r2SCAN+U gives NiHf2O6 (#2) a volume per atom of 11 Å³/atom. r2SCAN+rVV10 predicts that palladium(II) disulfate(11-20) (#176) (remark: perhaps lowered by a distortion) has a surface energy of 0.1 J m⁻². r²SCAN predicts that ZnHfF6 (#87) (spin-paired calculation) has an enthalpy of formation of -3.4 eV atom⁻¹. r2SCAN+U gives KCu2O2 (#63) a compression modulus of 65 GPa. r2SCAN+rVV10 predicts that BBi (P21/m) has a mass density of 8.88 g/cm3, an energy above the lowest-energy combination of other phases of 87 meV per atom, an atomisation energy per atom of 4.34 eV atom⁻¹ and a N(E_F) of 0.27 per eV per atom. r²SCAN predicts that Ti2Ga2N (#11) has a volume per atom of 14 Å³/atom. r²SCAN gives Zr4PtSi4(1 0 0) (#14) a work function φ of 4.4 eV. a fit to the RPA's screening (on r2SCAN's bands) gives strontium carbonate (#176) an inverse screening radius of 1.32 Å⁻¹. r2SCAN+rVV10 gives FeP3N6 (#33) a volume per atom of 11 Å³/atom. the RPA on formation and cohesion (on r2SCAN's orbitals) predicts that MnCu4Sn (#216) (remark: from α-Mn and white Sn) has a formation energy in the random phase approximation of -0.10 eV atom⁻¹. r²SCAN predicts that Mo3N4 (#51) has a highest magnetic moment on any atom of 0.60 μB, a volume magnetization μ_0M of 0.00 T, an abs((N_↑ − N_↓)/(N_↑ + N_↓)) at E_F of 0.00 % and an energy change from FM to the most stable non-FM ordering of -30.4 meV per magnetic atom. PET-OMat, harmonic, on a structure that the potential relaxed and DFT didn't gives Zn2InCrS5 (#156) a wavenumber of the lowest-lying q = 0 optical phonon computed with an ML potential (negative for an unstable mode) of 23 cm⁻¹, a ML-potential frequency of the top Gamma-point phonon excluding the LO shift of 383 cm⁻¹, a lowest vibrational wavenumber among modes that double the unit cell (machine-learned force field, negative when imaginary) of 12 cm⁻¹, a most negative phonon frequency (MLIP, 0 if no imaginary modes) of 0 cm⁻¹, a MLIP maximum phonon frequency of 383 cm⁻¹ and a ⟨ω_ph⟩ (ML potential) of 206 cm⁻¹. HSE06 predicts that TiB4O8 (#62) has a theoretical min. direct gap of 3.97 eV and a mass density of 3.43 g/cm3. r²SCAN gives La2MgPtSe5 (#14) an enthalpy of formation of -1.7 eV atom⁻¹. r²SCAN predicts that La2In3N5 (#36) has a mass density of 6.50 g/cm3, an energy above the lowest-energy combination of other phases of 32 meV per atom and an atomisation energy per atom of 4.54 eV atom⁻¹. PBEsol gives Ti3Mn3GeSi2 (#189) a mass density of 6.23 g/cm3, an energy above the lowest-energy combination of other phases of 55 meV per atom and a N(E_F) of 0.33 per eV per atom. r²SCAN predicts that FrPtTlSb2(0 1 0) (#63) has a surface energy of 0.1 J m⁻². r²SCAN predicts that Ti2GaSi (#38) has a mass density of 5.17 g/cm3, an energy above the lowest-energy combination of other phases of 43 meV per atom, an atomisation energy per atom of 4.86 eV atom⁻¹ and a N(E_F) of 0.51 per eV per atom. r²SCAN predicts that Al2RuO6 (#150) has a volume per atom of 9 Å³/atom. r²SCAN gives BaLaTiNbO6 (P-43m) a mass density of 6.53 g/cm3, an energy above the lowest-energy combination of other phases of 77 meV per atom, an atomisation energy per atom of 6.68 eV atom⁻¹ and a N(E_F) of 0.34 per eV per atom. r²SCAN gives CeAgSe2 (#109) a total magnetic moment per atom of 0.0 Bohr magnetons per atom. r²SCAN predicts that disilicon hexaiodide(10-14) (#148) has a surface energy of 0.0 J m⁻². r²SCAN predicts that Tl2RaGeTe4 (I-42m) has a volume per atom of 37 Å³/atom. r²SCAN predicts that HfTi2N4 (#91) has a volume per atom of 12 Å³/atom. HSE06 predicts that CuFe2GeC2O4F12 (#15) has a theoretical energy gap of 4.5 eV. r²SCAN gives Cu2RuO5 (#71) a volume per atom of 11 Å³/atom. r2SCAN, quasi-harmonic to first order predicts that RaAc2O4 (Fd-3m) has a r²SCAN orientation-averaged coefficient of linear thermal expansion at 300 K of 6.5 ×10⁻⁶ K⁻¹, a r²SCAN mean coefficient of linear thermal expansion (CLTE) between 300 and 1000 K of 7.2 ×10⁻⁶ K⁻¹, a mode-averaged Grüneisen parameter at 300 K calculated with the r²SCAN functional of 0.98 and an isochoric temperature derivative of pressure at 300 K from r2SCAN of 1.58 MPa/K. r²SCAN predicts that Ti4Fe7CuSn2Ge2 (#35) has a mass density of 7.90 g/cm3, an atomisation energy per atom of 4.52 eV atom⁻¹ and a N(E_F) of 0.45 per eV per atom. r²SCAN predicts that Fe2Al3 (I4/mmm) has a total magnetic moment per atom of 0.0 Bohr magnetons per atom. r²SCAN gives MnAl3Ge (#63) an enthalpy of formation of -0.1 eV atom⁻¹. r2SCAN+rVV10 predicts that Cu2ZnO2 (#19) has a total magnetic moment per atom of 0.0 Bohr magnetons per atom. PBEsol+DMFT at 600 K with a fixed double counting, paramagnetic predicts that Hf2Mn3Al (#194) (double counting: fixed, bands: pbesol, kelvin: 600) has a DMFT gap in the paramagnetic phase of 0.0 eV, a m*/m_band (DMFT) of 2.74, a coefficient of the T-linear electronic heat capacity per formula unit in DMFT of 35.6 mJ/(mol K²), a DMFT long-time local moment along one axis in the paramagnetic state, maximum over sites of 1.41 μB and a largest equal-time local moment ⟨m_z²⟩^(1/2) from dynamical mean-field theory (DMFT) of 2.51 μB.